Computed values

We ran HSE06-D3(BJ)//r2SCAN+rVV10 on the reaction AsH2C(CH3)3(g) → AsHC(CH3)3* + H* (dissociative adsorption) at facing atoms of two dimer rows (bare Si and bare Si) on clean Si(001)-(2×1) surface (simulation cell of area 2.36 nm²) (remark: a state with two lone dangling bonds may have a lower, spin-polarized form; its k-points omit Γ, so the gap may be too wide) and found that its calculated final-state thin-slab band gap (products adsorbed, surface states included) is 0.94 eV.
When the etch step (*O)3SiH + HF(g) + NH3(g) → (*O)2SiHF + *OH + NH3(g) (HF breaking the Si-O back bond, with NH3 as the proton's relay) on α-cristobalite SiO2(101) with 4.9 Si-H per nm² (in-plane cell area of 1.63 nm²) is calculated with r2SCAN+rVV10, the calculated thin-slab energy gap before the reaction step, taking surface states into account is 7.39 eV and the calculated electronic band gap of the thin slab model at the end of the step, including surface states, with any evolved gas removed is 7.25 eV.